| crystal | space group | system | method | remark | result |
|---|---|---|---|---|---|
| monoclinic CaGaSbO5 | C2/c | electron transport | r2SCAN+SOC | - | Seebeck coefficient at 900 K (doping 1e+18 per cm³) -506 μV/K; Seebeck coefficient at 900 K (doping 1e+19 per cm³) -311 μV/K; Seebeck coefficient at 900 K (doping 1e+20 per cm³) -135 μV/K |
| B2 rhodium aluminide | - | electron transport | r2SCAN+SOC | The undoped crystal's own electrons and holes change the coefficient by 10 μV/K or more up to 10²¹ per cm³ at 300 K, up to 10²¹ at 600 K and up to 10²¹ at 900 K, and the second set's often at heavier doping and lower temperature too. Those values hang on the overlap, and on giving electrons and holes the same relaxation time. HSE06 gives these bands no gap | Seebeck coefficient at 900 K (doping 1e+18 per cm³) -13 μV/K; Seebeck coefficient at 900 K (doping 1e+19 per cm³) -13 μV/K; Seebeck coefficient at 900 K (doping 1e+20 per cm³) -13 μV/K; Seebeck coefficient at 900 K (doping 1e+21 per cm³) -16 μV/K |
| monoclinic calcium molybdenum oxide | C2/m | electron transport | r2SCAN+SOC | - | Seebeck coefficient at 900 K (doping 1e+18 per cm³) -745 μV/K; Seebeck coefficient at 900 K (doping 1e+19 per cm³) -547 μV/K; Seebeck coefficient at 900 K (doping 1e+20 per cm³) -349 μV/K; Seebeck coefficient at 900 K (doping 1e+21 per cm³) -160 μV/K |
| orthorhombic MgZnSnO4 | Imma | electron transport | r2SCAN+SOC | - | Seebeck coefficient at 900 K (doping 1e+18 per cm³) -475 μV/K; Seebeck coefficient at 900 K (doping 1e+19 per cm³) -280 μV/K; Seebeck coefficient at 900 K (doping 1e+20 per cm³) -113 μV/K |